Relaxed structures from a DFT study of interstitial Li at the As core of the Lomer edge dislocation in GaAs (F-43m)

They can include metastable forms and reference structures, such as a clean host or a free molecule. Learned potentials proposed many of the starting structures, and made any amorphous part.

The defect in the dipole's cell (As280Ga280Li, net moment 1 μB), relaxed in r2SCAN:
561
Lattice="19.9079 -20.1493 -2.0116 19.9108 20.1493 1.9971 0 0 16.0337" pbc="T T T"
Ga 19.955 -18 -0.009
As 22.047 -16.563 -0.01
As 18.088 -16.494 -0.008
Ga 24.431 -12.286 -0.01
Ga 20.444 -12.242 -0.008
Ga 16.546 -12.137 -0.007
Ga 12.63 -11.975 -0.005
As 26.509 -10.89 -0.012
As 18.533 -10.751 -0.007
As 22.457 -10.808 -0.009
As 10.614 -10.672 -0.004
As 14.637 -10.676 -0.006
Ga 8.632 -6.673 -0.003
Ga 12.597 -6.672 -0.005
Ga 16.497 -6.562 -0.006
Ga 20.367 -6.474 -0.009
Ga 24.379 -6.468 -0.01
Ga 28.471 -6.401 -0.016
Ga 32.579 -6.401 -0.017
As 10.614 -5.36 -0.004
As 6.726 -5.223 -0.004
As 14.503 -5.223 -0.005
As 18.354 -5.036 -0.007
As 22.318 -5.026 -0.009
As 26.362 -4.977 -0.013
As 34.686 -4.977 -0.016
As 30.524 -4.892 -0.032
Ga 9.398 -1.237 -0.005
Ga 11.832 -1.238 -0.004
Ga 5.554 -0.821 -0.002
Ga 15.675 -0.821 -0.007
Ga 1.545 -0.74 -0.002
Ga 19.685 -0.74 -0.009
Ga 23.714 -0.697 -0.013
Ga 37.335 -0.696 -0.019
Ga 27.746 -0.615 -0.028
Ga 33.302 -0.614 -0.029
As 19.56 -19.4 1.996
Ga 18.301 -15.083 1.999
Ga 22.259 -15.14 1.995
As 20.335 -13.663 1.997
As 24.346 -13.738 1.994
As 16.479 -13.514 1.998
Ga 18.53 -9.357 1.997
Ga 22.456 -9.363 1.995
Ga 26.498 -9.402 1.993
Ga 10.614 -9.329 2
Ga 14.626 -9.33 1.998
As 8.605 -8.015 2.001
As 12.623 -8.014 1.999
As 16.577 -7.931 1.998
As 20.471 -7.898 1.996
As 24.466 -7.928 1.994
As 28.508 -7.888 1.993
Ga 10.615 -4.028 2
Ga 6.845 -3.862 2.001
Ga 14.385 -3.862 1.999
Ga 18.157 -3.623 1.997
Ga 22.122 -3.596 1.995
Ga 26.188 -3.533 1.995
Ga 34.86 -3.532 1.991
Ga 30.524 -3.442 1.992
As 8.791 -2.511 2
As 12.439 -2.512 2
As 5.121 -2.212 2.002
As 16.108 -2.212 1.998
As 20.044 -2.144 1.996
As 24.047 -2.112 1.996
As 37.001 -2.112 1.989
As 28.192 -1.996 1.994
As 32.854 -1.996 1.992
Li 30.525 -0.413 1.996
Ga 8.184 1.91 2.001
Ga 13.047 1.91 1.998
Ga 4.056 2.1 2.003
Ga 17.175 2.1 1.997
Ga 21.185 2.149 1.997
Ga 25.104 2.224 1.995
Ga 35.948 2.224 1.99
Ga 28.782 2.702 1.994
Ga 32.268 2.701 1.991
As 10.615 3.105 2
As 6.241 3.468 2.001
As 14.989 3.467 1.998
As 19.093 3.585 1.998
As 23.051 3.654 1.996
As 26.756 3.941 1.994
As 34.294 3.941 1.991
As 30.525 4.285 1.993
Ga 8.599 7.714 2
Ga 12.633 7.714 1.999
Ga 16.709 7.863 1.998
Ga 20.696 7.907 1.996
Ga 24.594 8.012 1.995
Ga 28.51 8.174 1.993
As 10.616 9.237 1.999
As 14.631 9.259 1.999
As 18.683 9.341 1.997
As 22.607 9.399 1.996
As 26.502 9.473 1.994
Ga 24.643 13.587 1.994
Ga 16.762 13.681 1.999
Ga 20.773 13.675 1.997
As 18.822 15.124 1.997
As 22.785 15.113 1.996
Ga 19.954 -18 4.002
As 22.046 -16.563 3.999
As 18.086 -16.496 4.003
Ga 24.431 -12.286 3.998
Ga 20.444 -12.242 4.001
Ga 16.546 -12.137 4.003
Ga 12.63 -11.975 4.005
As 26.509 -10.89 3.998
As 18.533 -10.751 4.002
As 22.456 -10.808 4
As 10.614 -10.671 4.004
As 14.637 -10.676 4.003
Ga 8.632 -6.673 4.005
Ga 12.597 -6.672 4.003
Ga 16.497 -6.562 4.002
Ga 20.367 -6.474 4
Ga 24.379 -6.467 3.998
Ga 28.471 -6.401 4.002
Ga 32.578 -6.401 4.001
As 10.614 -5.36 4.004
As 6.726 -5.223 4.005
As 14.503 -5.223 4.003
As 18.354 -5.036 4.001
As 22.318 -5.026 4
As 26.363 -4.977 4.002
As 34.686 -4.977 3.998
As 30.524 -4.891 4.017
Ga 9.398 -1.237 4.004
Ga 11.832 -1.238 4.004
Ga 5.554 -0.821 4.006
Ga 15.675 -0.821 4.002
Ga 1.545 -0.74 4.008
Ga 19.685 -0.74 4.001
Ga 23.714 -0.697 4.004
Ga 37.335 -0.696 3.998
Ga 27.746 -0.615 4.015
Ga 33.303 -0.615 4.013
As 7.75 0.53 4.005
As 13.479 0.53 4.003
As 3.68 0.697 4.008
As 17.55 0.697 4.001
As 21.578 0.749 4.001
As 25.59 0.843 4.003
As 35.46 0.845 3.997
As 29.267 1.346 3.999
As 31.782 1.346 3.995
Ga 10.616 4.631 4.004
Ga 6.403 4.91 4.006
Ga 14.829 4.909 4.003
Ga 18.881 5.009 4.002
Ga 22.839 5.065 4.002
Ga 26.675 5.313 4.002
Ga 34.375 5.312 3.998
Ga 30.525 5.584 3.998
As 8.581 6.211 4.005
As 12.65 6.211 4.004
As 16.793 6.41 4.003
As 20.804 6.485 4.001
As 24.66 6.635 4
As 28.514 6.84 3.999
As 32.536 6.84 3.997
Ga 10.616 10.739 4.004
Ga 14.643 10.747 4.004
Ga 18.684 10.785 4.002
Ga 22.61 10.792 4
Ga 26.514 10.819 3.999
As 16.674 12.221 4.002
As 24.562 12.218 3.999
As 12.633 12.261 4.004
As 20.669 12.252 4.001
Ga 22.983 16.526 4
Ga 19.019 16.553 4.002
As 21.096 18.005 4
As 19.556 -19.402 6.005
Ga 18.3 -15.085 6.008
Ga 22.258 -15.14 6.004
As 20.335 -13.664 6.006
As 24.346 -13.738 6.003
As 16.477 -13.516 6.006
Ga 18.53 -9.357 6.006
Ga 22.457 -9.362 6.003
Ga 26.498 -9.403 6.004
Ga 10.614 -9.329 6.009
Ga 14.625 -9.33 6.007
As 8.605 -8.015 6.009
As 12.623 -8.014 6.008
As 16.577 -7.931 6.007
As 20.471 -7.897 6.005
As 24.467 -7.927 6.003
As 28.505 -7.889 6.007
Ga 10.615 -4.028 6.008
Ga 6.844 -3.862 6.009
Ga 14.386 -3.862 6.007
Ga 18.159 -3.623 6.005
Ga 22.127 -3.595 6.004
Ga 26.218 -3.518 6.005
Ga 34.831 -3.519 6.002
Ga 30.525 -3.367 6.002
As 8.791 -2.511 6.008
As 12.439 -2.512 6.008
As 5.12 -2.213 6.01
As 16.109 -2.212 6.006
As 20.046 -2.145 6.005
As 24.055 -2.116 6.006
As 36.993 -2.116 5.999
As 28.216 -2.017 6.001
As 32.833 -2.017 5.999
Ga 8.183 1.91 6.01
Ga 13.047 1.91 6.007
Ga 4.056 2.1 6.012
Ga 17.175 2.1 6.006
Ga 21.185 2.149 6.007
Ga 25.105 2.218 6.014
Ga 35.946 2.219 6.008
Ga 28.785 2.686 6.028
Ga 32.264 2.686 6.024
As 10.615 3.105 6.008
As 6.241 3.468 6.01
As 14.99 3.467 6.007
As 19.093 3.585 6.007
As 23.053 3.652 6.007
As 26.761 3.933 6.003
As 34.289 3.933 5.999
As 30.525 4.273 5.997
Ga 8.599 7.714 6.009
Ga 12.633 7.714 6.008
Ga 16.709 7.863 6.007
Ga 20.696 7.907 6.006
Ga 24.593 8.012 6.005
Ga 28.51 8.175 6.004
As 10.616 9.237 6.009
As 14.631 9.259 6.008
As 18.683 9.341 6.006
As 22.607 9.399 6.004
As 26.502 9.473 6.003
Ga 24.643 13.587 6.003
Ga 16.762 13.682 6.006
Ga 20.773 13.675 6.005
As 18.822 15.124 6.006
As 22.785 15.113 6.004
Ga 19.951 -18 8.008
As 22.044 -16.564 8.007
As 18.08 -16.502 8.009
Ga 24.431 -12.286 8.008
Ga 20.445 -12.242 8.009
Ga 16.545 -12.138 8.01
Ga 12.629 -11.978 8.011
As 26.509 -10.89 8.008
As 18.532 -10.752 8.01
As 22.457 -10.807 8.008
As 10.614 -10.673 8.012
As 14.636 -10.678 8.011
Ga 8.632 -6.673 8.013
Ga 12.597 -6.672 8.011
Ga 16.497 -6.562 8.011
Ga 20.368 -6.473 8.008
Ga 24.38 -6.467 8.007
Ga 28.472 -6.385 8.006
Ga 32.577 -6.386 8.005
As 10.614 -5.36 8.012
As 6.726 -5.222 8.013
As 14.503 -5.223 8.011
As 18.355 -5.035 8.009
As 22.319 -5.026 8.008
As 26.359 -4.976 8.008
As 34.69 -4.977 8.004
As 30.525 -4.863 8.006
Ga 9.398 -1.237 8.012
Ga 11.832 -1.238 8.013
Ga 5.553 -0.821 8.015
Ga 15.676 -0.821 8.01
Ga 1.542 -0.74 8.016
Ga 19.688 -0.74 8.009
Ga 23.723 -0.696 8.01
Ga 37.326 -0.696 8.003
Ga 27.798 -0.625 8.008
Ga 33.251 -0.624 8.007
As 7.749 0.53 8.014
As 13.48 0.53 8.011
As 3.678 0.696 8.016
As 17.552 0.696 8.009
As 21.583 0.747 8.01
As 25.612 0.826 8.009
As 35.438 0.827 8.004
As 29.28 1.332 8.013
As 31.77 1.333 8.009
Ga 10.616 4.631 8.013
Ga 6.402 4.91 8.014
Ga 14.829 4.909 8.011
Ga 18.881 5.009 8.011
Ga 22.839 5.064 8.011
Ga 26.676 5.308 8.009
Ga 34.374 5.308 8.005
Ga 30.525 5.576 8.006
As 8.581 6.211 8.014
As 12.65 6.21 8.012
As 16.793 6.41 8.012
As 20.805 6.485 8.01
As 24.661 6.633 8.008
As 28.515 6.836 8.005
As 32.534 6.836 8.004
Ga 10.616 10.74 8.014
Ga 14.643 10.746 8.014
Ga 18.683 10.787 8.01
Ga 22.61 10.792 8.009
Ga 26.514 10.819 8.008
As 16.673 12.222 8.011
As 24.563 12.218 8.008
As 12.635 12.26 8.018
As 20.669 12.252 8.01
Ga 22.982 16.526 8.009
Ga 19.014 16.555 8.01
As 21.094 18.004 8.009
As 19.556 -19.402 10.012
Ga 18.3 -15.085 10.011
Ga 22.258 -15.141 10.011
As 20.335 -13.664 10.012
As 24.345 -13.74 10.01
As 16.477 -13.516 10.014
Ga 18.53 -9.357 10.013
Ga 22.457 -9.362 10.012
Ga 26.5 -9.399 10.01
Ga 10.614 -9.329 10.016
Ga 14.625 -9.33 10.014
As 8.605 -8.015 10.017
As 12.623 -8.014 10.015
As 16.577 -7.931 10.014
As 20.471 -7.897 10.013
As 24.466 -7.927 10.011
As 28.508 -7.881 10.01
Ga 10.615 -4.028 10.017
Ga 6.844 -3.861 10.018
Ga 14.386 -3.862 10.016
Ga 18.159 -3.623 10.014
Ga 22.128 -3.594 10.012
Ga 26.221 -3.519 10.011
Ga 34.828 -3.519 10.008
Ga 30.525 -3.367 10.009
As 8.791 -2.511 10.016
As 12.439 -2.512 10.017
As 5.12 -2.213 10.019
As 16.109 -2.212 10.014
As 20.047 -2.146 10.013
As 24.057 -2.117 10.013
As 36.992 -2.117 10.006
As 28.22 -2.02 10.01
As 32.83 -2.02 10.009
Ga 8.182 1.909 10.018
Ga 13.048 1.909 10.015
Ga 4.054 2.099 10.02
Ga 17.177 2.099 10.013
Ga 21.188 2.148 10.013
Ga 25.116 2.212 10.012
Ga 35.935 2.212 10.007
Ga 28.788 2.68 10.011
Ga 32.262 2.68 10.008
As 10.615 3.105 10.017
As 6.24 3.467 10.018
As 14.99 3.467 10.015
As 19.095 3.585 10.014
As 23.059 3.646 10.013
As 26.766 3.932 10.011
As 34.284 3.932 10.008
As 30.525 4.273 10.009
Ga 8.599 7.715 10.018
Ga 12.633 7.714 10.017
Ga 16.71 7.863 10.016
Ga 20.695 7.908 10.013
Ga 24.595 8.011 10.012
Ga 28.511 8.171 10.01
As 10.616 9.238 10.018
As 14.631 9.258 10.018
As 18.683 9.342 10.014
As 22.608 9.398 10.012
As 26.503 9.471 10.011
Ga 24.643 13.588 10.011
Ga 16.761 13.682 10.015
Ga 20.772 13.676 10.014
As 18.821 15.124 10.014
As 22.785 15.114 10.013
Ga 19.954 -18 12.015
As 22.046 -16.564 12.015
As 18.086 -16.496 12.015
Ga 24.43 -12.286 12.014
Ga 20.444 -12.242 12.016
Ga 16.546 -12.137 12.017
Ga 12.63 -11.975 12.018
As 26.508 -10.891 12.012
As 18.533 -10.751 12.017
As 22.457 -10.808 12.016
As 10.614 -10.671 12.02
As 14.637 -10.676 12.018
Ga 8.632 -6.673 12.022
Ga 12.597 -6.672 12.02
Ga 16.497 -6.562 12.019
Ga 20.368 -6.473 12.017
Ga 24.38 -6.467 12.015
Ga 28.472 -6.385 12.014
Ga 32.577 -6.385 12.013
As 10.614 -5.36 12.021
As 6.726 -5.223 12.022
As 14.503 -5.223 12.02
As 18.354 -5.036 12.018
As 22.319 -5.026 12.016
As 26.359 -4.976 12.015
As 34.69 -4.977 12.011
As 30.524 -4.863 12.013
Ga 9.398 -1.237 12.021
Ga 11.832 -1.238 12.021
Ga 5.553 -0.821 12.023
Ga 15.676 -0.821 12.018
Ga 1.542 -0.74 12.024
Ga 19.688 -0.74 12.017
Ga 23.723 -0.696 12.015
Ga 37.326 -0.696 12.009
Ga 27.799 -0.625 12.012
Ga 33.251 -0.624 12.011
As 7.749 0.53 12.022
As 13.48 0.53 12.019
As 3.678 0.696 12.024
As 17.552 0.696 12.018
As 21.583 0.747 12.017
As 25.612 0.826 12.015
As 35.438 0.828 12.01
As 29.28 1.333 12.01
As 31.77 1.333 12.007
Ga 10.616 4.63 12.021
Ga 6.402 4.909 12.022
Ga 14.829 4.909 12.019
Ga 18.882 5.008 12.018
Ga 22.839 5.064 12.014
Ga 26.676 5.308 12.014
Ga 34.374 5.308 12.01
Ga 30.525 5.576 12.012
As 8.581 6.21 12.021
As 12.65 6.21 12.02
As 16.794 6.409 12.019
As 20.805 6.485 12.016
As 24.662 6.633 12.016
As 28.515 6.836 12.015
As 32.534 6.836 12.013
Ga 10.616 10.744 12.021
Ga 14.641 10.75 12.02
Ga 18.683 10.786 12.018
Ga 22.61 10.793 12.016
Ga 26.514 10.818 12.015
As 16.674 12.222 12.019
As 24.563 12.218 12.015
As 12.632 12.268 12.021
As 20.668 12.252 12.017
Ga 22.981 16.526 12.017
Ga 19.012 16.555 12.019
As 21.093 18.004 12.017
As 19.56 -19.4 14.02
Ga 18.301 -15.083 14.02
Ga 22.259 -15.14 14.02
As 20.335 -13.663 14.021
As 24.346 -13.738 14.019
As 16.479 -13.514 14.021
Ga 18.53 -9.357 14.022
Ga 22.457 -9.363 14.02
Ga 26.498 -9.403 14.016
Ga 10.614 -9.329 14.025
Ga 14.626 -9.33 14.023
As 8.605 -8.015 14.026
As 12.623 -8.014 14.024
As 16.577 -7.931 14.023
As 20.471 -7.898 14.021
As 24.467 -7.928 14.019
As 28.505 -7.889 14.013
Ga 10.615 -4.028 14.025
Ga 6.845 -3.862 14.026
Ga 14.386 -3.862 14.024
Ga 18.159 -3.623 14.022
Ga 22.127 -3.595 14.02
Ga 26.218 -3.519 14.017
Ga 34.831 -3.519 14.014
Ga 30.526 -3.367 14.017
As 8.791 -2.511 14.025
As 12.439 -2.512 14.025
As 5.12 -2.213 14.027
As 16.109 -2.212 14.023
As 20.046 -2.146 14.021
As 24.055 -2.116 14.02
As 36.993 -2.116 14.013
As 28.216 -2.017 14.019
As 32.834 -2.017 14.018
Ga 8.183 1.91 14.026
Ga 13.047 1.91 14.024
Ga 4.056 2.099 14.028
Ga 17.175 2.099 14.021
Ga 21.186 2.149 14.02
Ga 25.105 2.218 14.01
Ga 35.946 2.219 14.005
Ga 28.785 2.686 13.995
Ga 32.265 2.687 13.99
As 10.615 3.105 14.025
As 6.241 3.467 14.026
As 14.99 3.467 14.023
As 19.094 3.585 14.023
As 23.053 3.652 14.019
As 26.761 3.933 14.02
As 34.289 3.934 14.016
As 30.525 4.273 14.022
Ga 8.599 7.715 14.025
Ga 12.633 7.714 14.024
Ga 16.71 7.862 14.022
Ga 20.696 7.907 14.021
Ga 24.593 8.012 14.019
Ga 28.51 8.174 14.017
As 10.616 9.238 14.024
As 14.631 9.258 14.023
As 18.683 9.341 14.022
As 22.607 9.399 14.02
As 26.502 9.473 14.019
Ga 24.643 13.587 14.019
Ga 16.761 13.682 14.024
Ga 20.772 13.676 14.022
As 18.822 15.124 14.022
As 22.785 15.113 14.021
As 7.75 0.53 16.031
As 13.479 0.53 16.028
As 3.68 0.697 16.032
As 17.55 0.697 16.026
As 21.579 0.749 16.025
As 25.59 0.843 16.021
As 35.46 0.844 16.016
As 29.268 1.345 16.024
As 31.783 1.347 16.02
Ga 10.616 4.631 16.029
Ga 6.403 4.91 16.031
Ga 14.829 4.909 16.027
Ga 18.881 5.009 16.027
Ga 22.839 5.065 16.023
Ga 26.675 5.313 16.021
Ga 34.375 5.312 16.018
Ga 30.525 5.584 16.021
As 8.581 6.211 16.029
As 12.65 6.211 16.028
As 16.793 6.41 16.028
As 20.804 6.485 16.025
As 24.66 6.635 16.023
As 28.514 6.84 16.022
As 32.536 6.84 16.02
Ga 10.616 10.74 16.028
Ga 14.643 10.746 16.026
Ga 18.684 10.786 16.027
Ga 22.61 10.792 16.025
Ga 26.514 10.819 16.023
As 16.674 12.221 16.028
As 24.562 12.218 16.024
As 12.635 12.26 16.023
As 20.669 12.252 16.026
Ga 22.982 16.526 16.025
Ga 19.014 16.555 16.026
As 21.094 18.004 16.025
